We ran PBEsol+DMFT on the (10-11) surface of hexagonal yttrium manganese germanide (YMn6Ge6) in P6/mmm (3.9 Å film) and found that its calculated band gap is 0.00 eV.
We ran GGA-PBEsol on a neutral K monovacancy (V_{K}) in orthorhombic K2CuPbN6O12 in Fmmm (44-atom cell) and found that its mean outward shift of the defect site's first shell of neighbours is 0.163 Å and its largest shift of a host atom is 0.247 Å.
When Li substituting for Mg in MgLaAu4Zn2 in R-3m (1 in 4) is calculated with HSE06, the density of states within about 0.4 eV of the Fermi level is 0.373 states/eV per atom.
When the (101) surface of CrPt5 in P4/mmm (10.6 Å film) is calculated with r²SCAN, the density of states within about 0.2 eV of the Fermi level is 1.125 states/eV per atom, the spin polarisation near the Fermi level is 28.86 % and the largest spin moment on one atom is 3.321 μB.
We ran r²SCAN+SOC on As substituting for Ge (site 2 of 6) in Ge6Si5C in Pm (1 in 12) and found that its density of states within about 0.4 eV of the Fermi level is 0.124 states/eV per atom.
When La2RhPdGe4 in Amm2 is calculated with GGA-PBEsol, the density of states within about 0.2 eV of the Fermi level is 0.478 states/eV per atom, the shear modulus (Hill average) is 43.59 GPa, the Young's modulus (Hill average) is 115.0 GPa, the Poisson's ratio (Hill average) is 0.319, the longitudinal speed of sound in a polycrystal is 4.542 km/s and the transverse speed of sound in a polycrystal is 2.343 km/s.
When a neutral Sc monovacancy (V_{Sc}) (next to 3 C) in rhombohedral Sc8C3Se4O in R-3m (32-atom cell) is calculated with GGA-PBEsol, the density of states within about 0.4 eV of the Fermi level is 0.217 states/eV per atom.
When the (11-20) surface of rhombohedral TiTaCN in R3m (4.6 Å film) is calculated with GGA-PBEsol, the calculated band gap is 0.00 eV.
We ran r²SCAN on a Fe substitutional on Ni (Fe_{Ni}) in orthorhombic magnesium nickel silicide (MgNiSi) in Pnma (1 in 8) and found that its lattice constant a is 6.370 Å, its lattice constant b is 3.944 Å, its lattice constant c is 6.697 Å, its mean distance from the doped site to its 4 nearest neighbours is 2.281 Å and its change in volume per atom is -0.304 %.
When a Mg substitutional on Co (Mg_{Co}) in hexagonal manganese cobalt germanide (MnCoGe) in P63/mmc (1 in 12) is calculated with GGA-PBEsol (remark: doubtful), the net spin moment of the cell is 33.42 μB.
When a Ga substitutional on Al (Ga_{Al}) (site 3 of 3) in monoclinic ordered In0.25Al0.75P in Cm (1 in 18) is calculated with AM05, the calculated widest gap near the Fermi level is 1.604 eV and the calculated gap between filled and empty levels is 1.604 eV.
We ran r²SCAN+SOC on the (101) surface of tetragonal TaNb2Mo3 intermetallic in P4/mmm (6.1 Å film) and found that its density of states within about 0.2 eV of the Fermi level is 0.877 states/eV per atom.
We ran GGA-PBEsol on the (010) surface of rhombohedral cesium lead arsenide (CsPbAs) in R3m (6.5 Å film) and found that its surface energy is 0.31 J/m².
We ran r²SCAN on a neutral Fe monovacancy (V_{Fe}) (site 4 of 4) in cubic iron silicide (Fe15Si) in Pm-3m (32-atom cell) and found that its density of states within about 0.4 eV of the Fermi level is 0.615 states/eV per atom, its spin polarisation near the Fermi level is -46.55 %, its net spin moment of the cell is 75.38 μB and its largest spin moment on one atom is 2.944 μB.
When the (100) surface of SrZn2Sn2 in P21/m (9.4 Å film) is calculated with HSE06 (remark: doubtful: it includes the strain energy of another functional's geometry), the surface energy is 0.59 J/m².
We ran SevenNet-0 (machine-learned potential) on orthorhombic NaSr3Sb2H in Immm (remark: without LO-TO splitting) and found that its highest zone-center phonon frequency is 1001 cm⁻¹.